First-principles data

Crystal  Space group  Case  Functional  Remark  Result
a-In–Ga–Zn–O with cation ratio In:Ga:Zn = 1:1:4  -  O atom (neighbours Ga at 1.86 Å (which has 4 O), Ga at 1.87 Å (3 O), Zn at 2.00 Å (4 O); 3.33 Å from the defect) at an O vacancy holding one H (charge 0; as H on metal; the missing O was bonded to 1 Ga and 2 Zn; nearest metals Zn at 1.7 Å, Ga at 1.8 Å, Zn at 2.1 Å, Zn at 3.1 Å and Zn at 3.2 Å)  LAK on r2SCAN geometries  a learned potential made the glass; it may ionize in a larger cell; this form is never the stable one in HSE06  s-channel spin population in the atom's projector augmented-wave sphere 0.007 electrons; on-site p spin magnetisation within the PAW radius 0.064 electrons
GaP (F-43m) at a substitutional Mg doping level of 7.7×10²⁰ cm⁻³ (Ga-site dopant fraction x = 3.12%)  -  neutral dopants arranged periodically, fixed undoped r2SCAN cell, without spin-orbit interaction  DFT-r2SCAN  not checked against measurements  distance of the Fermi level below the top of the valence band when as many holes are added to the undoped host's rigid bands 0.216 eV; rigid-band density of states at the Fermi level of the undoped host at the same hole concentration 5.5e+21 per eV per cm³
Zr(NMe2)4 adsorbed on GaN(0001), with NH2 on three in four of the top Ga atoms and NH3 on the rest  -  0.95 intact molecules per nm²  RPBE-D3//r2SCAN+rVV10  not checked against measurements; the slab has an unscreened polarization field  adsorption energy (negative if bound) -0.75 eV
a-In–Ga–Zn–O with cation ratio In:Ga:Zn = 1:1:2  -  mean spectrum of 64 random O atoms, pristine structure, 1 eV smearing, energy scale set by matching the ZnO peak to experiment  r2SCAN with a full core hole  not checked against measurements; a learned potential made the glass  height of the only peak in the O K-edge absorption cross-section 0.94 Mb
MgZnO2 (Pmc21) with 12.5% of the Zn sites occupied by In (2.6×10²¹ cm⁻³)  -  periodically doped ordered alloy, neutral impurities, r2SCAN cell parameters from before doping, excluding SOC  HSE06 on r2SCAN geometries  not checked against measurements  penetration of the Fermi level into the rigid conduction band of the undoped host filled with as many electrons 1.589 eV; Fermi-level density of states N(EF) for the same number of electrons in rigid host bands 3.3e+21 per eV per cm³
the reaction HCOOH* → COOH* + H* on Rh(211) precovered with 2.8 CH2CHCH2 per nm²  -  1.07 nm² cell  RPBE//rev-vdW-DF2  the layer rearranges into a higher form than its reference, and a lower one may exist; the reactant is unbound in this method, so this means little  intrinsic activation energy of the surface step, from the adsorbed reactant 0.43 eV
Cr-decorated (21-31) twin boundary in hcp Ru  -  area per solute atom of 0.93 nm²  DFT-PBEsol  only its sign in r2SCAN was checked against measurements  Rice-Wang ΔW_sep per solute, most favorable free-surface site on either side of the fracture (< 0 embrittling) 0.27 eV
a free-standing (111) film of 5 cation layers cut from cubic (Fm-3m) ZrO2  -  with 2 × (O replaced by NH) on each face per 45 Å² cell  r2SCAN on r2SCAN+rVV10 geometries  not checked against measurements; the film left that phase as it relaxed, and what it became depends on the search; the bare film was held to its symmetry  surface functionalization energy per O replaced by NH (from the bare film, reactant NH3, byproduct H2O, negative if downhill) 0.851 eV
anatase TiO2(001) with a terminal hydroxyl coverage of 4.7 OH/nm²  -  reaction OH* + AcOH → OAc* + H2O (surface group's replacement), 1.28 nm² surface cell  ωB97M-V//r2SCAN+rVV10  not checked against measurements  reactant adsorption energy (negative if bound) -0.86 eV; reaction energy with both reactants and products at infinite separation -0.10 eV; best-site reaction energy including product desorption, from separated reactants to separated products (best of the sites found) -0.14 eV; ΔE_rxn from the separated reactants to the adsorbed products, prior to desorption -0.68 eV; desorption energy of the gaseous product 0.58 eV
cubic ZrC  Fm-3m, cubic  interstitial fluorine (F_i), ground-state site, kick-out geometry with F on the C site, F neighbors: 6 Zr and 1 C, matrix C shifted off-lattice  DFT-r2SCAN  -  nearest F–Zr separation 2.31 Å; nearest F–C separation 2.60 Å; distance from F to the nearest ideal C lattice site (vacant) 0.33 Å
wurtzite AlN  P63mc  Ga on Al's site next to Ge on Al's site, charge 0, spin 1/2, about Cs symmetry, nucleus: Ga with 4 N at 1.93 to 1.98 Å, part of the defect, 3.21 Å from the atom with the most spin  r2SCAN on HSE06 geometries  this charge is never the stable one  ⁶⁹Ga quadrupole coupling constant 9.90 MHz; N↑ − N↓ in the atom's Voronoi cell 0.001 electrons
InGaZnO4  P2/m  Hf on In's site next to Zn on Ga's site, Ga and Zn ordered in rows, charge +1, spin 1/2, on the In site with 6 O at a mean 2.19 Å, about Cs symmetry, nucleus: O with 1 Ga at 1.94 Å and 2 Zn at 2.05 Å, with the most spin  r2SCAN on HSE06 geometries  in a test radical the isotropic part was over 25% off the all-electron value  isotropic ¹⁷O hyperfine constant A_iso -88.9 MHz; anisotropic ¹⁷O hyperfine coupling constant b (A∥ = a + 2b) -103 MHz
one-electron reduction of aqueous [Cu(NH3)2(H2O)4]³⁺ to [Cu(NH3)2(H2O)4]²⁺  -  -  ωB97M-V/SMD//B3LYP-D4 with 12 explicit outer waters  the method's mean absolute error on like measurements is 0.19 V  E⁰ vs. standard hydrogen electrode 2.58 V
amorphous In-Zn oxide (In:Zn = 1:1)  -  O atom (bonded to 3 In and 1 Zn at 1.97 to 2.28 Å), defect-free, quenched sample 6  r2SCAN with semicore states  such values missed their lab check; a learned potential made the glass  oxygen-17 quadrupolar coupling C_Q -2.73 MHz
h-BN  P63/mmc  C on B's site next to a vacancy of N, at the measured lattice, charge 0, Cs symmetry, atom: the defect's C, with 2 N as neighbours  DFT-r2SCAN  -  highest single-atom vibrational wavenumber with all other atoms frozen 968 cm^-1; Einstein-oscillator wavenumber ν̃_E for one atom vibrating along its second-stiffest axis in an otherwise rigid lattice 867 cm^-1; lowest principal Einstein frequency of the atom with the rest of the lattice held fixed 501 cm^-1
HfH(NH2)F on the Hf/N-terminated (100) surface of HfN  -  -  RPBE//rev-vdW-DF2  the same calculation in rev-vdW-DF2 missed its lab check  ΔEf [Hf(s), HF(g), NH3(g), H2(g) reference] -2.99 eV
•Ge≡Ge3 defect near the GeO2/Ge(001) interface  -  0.9 Å into the Ge from interface 1, total charge 0, reaction: Ge• + H2O → Ge-OH + H  LC-ωPBE  one path at one site in one model; the bonds that change differ from those named; the released atom ends up bonded, not free; an end point may not be fully relaxed; may include a change elsewhere in the stack; more than one step, with one saddle converged; not checked against measurements  energy at the top of the minimum-energy path relative to the unreacted neutral dangling bond and isolated H2O 1.88 eV
ZrSiO4 with an amorphous structure  -  one triplet O2 molecule, at one cell's bottleneck, in a ring of 2 Zr, 4 Si and 6 O atoms, centred 1.7 Å from the nearest atom of the undisturbed glass, closest contact O to O 2.41 Å  transition-state theory on r2SCAN+rVV10  not checked against measurements; a learned potential made the glass; the search can miss sites where the gas takes an electron or reacts; uncertain by an order of magnitude or more; a real film may be far more permeable  common logarithm of that cell's permeation coefficient in mol/(m s Pa) for a dilute gas at 25 °C -50.1; common logarithm of that cell's permeation coefficient in mol/(m s Pa) for a dilute gas at 200 °C -37.3; common logarithm of that cell's permeation coefficient in mol/(m s Pa) for a dilute gas at 400 °C -30.8; common logarithm of that cell's permeation coefficient in mol/(m s Pa) for a dilute gas at 900 °C -24.1
tetragonal HfSiO4  I41/amd, tetragonal  silicon-site bismuth (BiSi), chemical potentials referenced to the elemental phases  DFT-HSE06  not checked against measurements  E_f(q = -4, EF = E_VBM) 32.72 eV
SiH4* → SiH3* + H* on Cl-precovered, Si-terminated CoSi2(111) (9.9 Cl/nm²)  -  surface cell area 1.12 nm²  optB88-vdW//rev-vdW-DF2  the same calculation in rev-vdW-DF2 missed its lab check on clean surfaces' barriers; the surface itself rearranges; the layer has a lower arrangement that the search missed; the layer rearranges into a higher form than its reference, and a lower one may exist; may include a further rebuilding of the surface  intrinsic activation energy of the surface step, from the adsorbed reactant 1.19 eV
reaction Si2H6* → 2 SiH3* on Si-terminated tetragonal MoSi2(112) precovered with 5.6 I per nm²  -  surface cell area 1.24 nm²  harmonic transition-state theory on r2SCAN+rVV10//rev-vdW-DF2  the same calculation in rev-vdW-DF2 missed its lab check on clean surfaces' barriers; the surface itself rearranges; the barrier may be far too high, as the path may not begin at the reactant's lowest pose; the layer rearranges into a higher form than its reference, and a lower one may exist; the search may have missed a lower arrangement of the layer  base-10 logarithm of the forward reaction rate constant in s⁻¹ at 200 °C -8.1; base-10 logarithm of the forward reaction rate constant in s⁻¹ at 300 °C -4.8; base-10 logarithm of the forward reaction rate constant in s⁻¹ at 400 °C -2.4; log10 of the reverse reaction rate per site in s⁻¹ at unit coverages and 300 °C -2.0
Be-alloyed rock-salt CaO containing 2 Be in place of Ca per 16 formula units  -  single stress-free SQS, space group P-1, pseudocubic axes a ≤ b ≤ c, single-domain response at 0 K and constant strain  DFT (LDA)  the same calculation in r2SCAN+rVV10 missed its lab check  average total (electronic + ionic) dielectric constant 12.8; a-axis static dielectric constant 12.6; static dielectric tensor component εbb 12.6; static dielectric tensor component εcc 13.1
CO adsorbed on fluorinated bixbyite In2O3(111), with 10.1 F per nm²  -  coverage 0.56 per nm², intact  ωB97M-V//r2SCAN+rVV10  not checked against measurements; one of several forms of this termination  adsorption energy (negative if bound) -0.54 eV
tetragonal perovskite BaTiO3  -  titanium-site silver (AgTi)  DFT-HSE06  the perfect host is probably unstable at 0 K  zero-phonon line (ZPL) for electron capture at q = -2 1.76 eV; structural relaxation energy after a defect of charge -2 captures an electron 1.10 eV; avg. phonon energy (e⁻ capture at q = -2) 82 meV; lower bound to the Huang-Rhys S factor for electron capture at a centre in charge state -2 13.3; classical energy barrier to non-radiative electron capture by the defect in charge state -2 0.10 eV
amorphous oxide of In and Ga in the atomic ratio 1:1  -  O atom (bonded to 1 In and 2 Ga at 1.82 to 2.07 Å), defect-free quenched configuration #5  r2SCAN with semicore states  such values missed their lab check; a learned potential made the glass  oxygen-17 quadrupolar coupling C_Q 4.81 MHz
freestanding (101)-oriented Hf0.5Zr0.5O2 thin film 8 cation layers thick, cut from the ferroelectric orthorhombic Pca2_1 phase  -  [001] polar axis, layer-by-layer Hf/Zr ordering, biaxial strain ε = -3%, adsorbate-free  r2SCAN+rVV10  not checked against measurements  energy of the bulk counterpart under the same strain above the strain-free bulk P21/c phase 117.9 meV per cation
cubic SiC  F-43m, cubic  under uniaxial tension along [210], all other stress components relaxed  HSE06 on r2SCAN geometries  on a coarse k-mesh that may miss the band edges  Eg at the highest stress reached with r2SCAN 0.00 eV
triclinic ordered GeSe0.25S0.75  P-1, triclinic  sulfur-site nitrogen (NS), alloy with ordered site occupancy, 2i crystallographic site with 3 adjacent germanium atoms, 2.44 Å away on average  DFT-HSE06  a lower state may be missing; a further charge may be stable; not checked against measurements  max. stable charge state q 0.00 e; minimum stable charge state -1 e
clean (110) surface of molybdenum  -  surface Mo atom (bonded to 10 Mo, and to 2 C and Co of the adsorbate; 0.2 Å above the adsorbate-free surface's top heavy atom) beside intact adsorbed dicobalt hexacarbonyl tert-butylacetylene, coverage 0.65 × 10¹⁴ cm⁻²  PBEsol ΔSCF on r2SCAN+rVV10 geometries  its lab check passed, but had no case like this; partly dissociated, with a bond stretched by over 18%  Mo 3d5/2 core-level binding energy relative to EF (calibrated against one experimental peak) 227.95 eV; ΔBE(Mo 3d5/2) vs. the substrate peak 0.05 eV
loss of one H atom from adsorbed SiHF3 to the Pt(111) surface, leaving SiF3* and H*  -  -  optB88-vdW//rev-vdW-DF2  not checked against measurements  reaction energy E_rxn, non-interacting separate adsorbates -1.36 eV
•Si≡Si3 defect near the SiO2/Si(001) interface  -  0.7 Å into the Si from interface 2, total charge +1, reaction: Si-H → bare Si + H in a nearby bond  HISS + transition-state theory with a kT/h prefactor  one path at one site in one model; the products have a lower arrangement; the same calculation in HSE06 missed its lab check  log10 of the ZPE-corrected reverse rate constant in s⁻¹ at 125 °C 8.1; log10 of the ZPE-corrected reverse rate constant in s⁻¹ at 400 °C 10.3
oxidative reaction of the HO2⁻ ion with the Ge–Ge linkage of Ge(OH)2F–GeH3 (a molecular model of germanium) in aqueous medium  -  3 additional explicit water molecules, 1 M etchant, stepwise oxidation  LC-ωPBE-D3(BJ)/SMD//B3LYP-D4  this method missed its lab check; ωB97M-V's barriers for Ge and SiGe are far above those from measured etch rates  ΔG‡ at 25 °C (maximum rise in G from the reactants or any prior minimum) 104.0 kJ/mol; decadic logarithm of the Eyring–Polanyi rate per bond in s⁻¹ at 25 °C with etchant at 1 mol dm⁻³ -5.4